DFT results

Crystal, Space group, System, Functional, Remark, Result
Y₅Ge₃, "P6₃/mcm, #193", "Au_Ge, on 1 of 12 sublattice sites", r²SCAN+rVV10, -, energy of substitution 1.04 eV
TiSnS3Se, Pm, "sheet, 1 layer", rVV10, -, calculated E_g^dir 0.580 eV
AuCo₂Se₄, "I4₁/amd, #141", "neutral Bᵢ, calculated in a cell of 28 atoms", PBEsol, -, DOS within ~0.4 eV of E_F 0.414 states/eV per atom
In₅FeLa, "P4/mmm, #123", "Mg_In (12-fold site), on 1 of 20 sublattice sites", HISS, "not the ground state; doubtful: the cells may be in different spin or electronic states, so their differences needn't come from the stated change", DOS within ~0.4 eV of E_F 0.362 states/eV per atom; spin polarization ratio near the Fermi energy 4.32 %; total spin magnetic moment of the cell 10.98 μ_B; maximum local spin moment 2.970 μ_B
AuSb(100) slab, "Pnma, #62", 12.3 Å slab, r2SCAN, doubtful, γ_surf 0.73 J/m^2
PtVHf₂Se₆Te₂, "Pm, #6", -, r²SCAN+D3(BJ), -, average distance from Pt to its 6 nearest neighbors 2.597 angstrom; average distance from V to its 6 nearest neighbors 2.597 angstrom
Ga₃Mn₃PtPd₂Ba₃, "Cm, #8", -, HSE06, doubtful: it includes the strain energy of another functional's geometry, ΔE_f -0.54 eV per atom
V3Te, Pm-3n, "I substituting for Te, 1 in 8", PBEsol, -, energy of substitution 1.75 eV
Sc₅S₂(001) slab, "C2/c, #15", 12.4 Å slab, PBEsol, -, work function φ 3.36 eV
Bi₂AgS₃F(010) slab, "P2₁/m, #11", 7.9 Å slab, HSE06, -, γ_surf 0.25 J/m^2
AlZn₄Sr₂Ge₃, "P-4m2, #115", "neutral Bᵢ, calculated in a cell of 30 atoms", r²SCAN+D3(BJ), -, DOS within ~0.4 eV of E_F 0.209 states/eV per atom
Zn₅Cu₆Ge, "P2/m, #10", -, r2SCAN, -, volume per atom 12.7 A^3/atom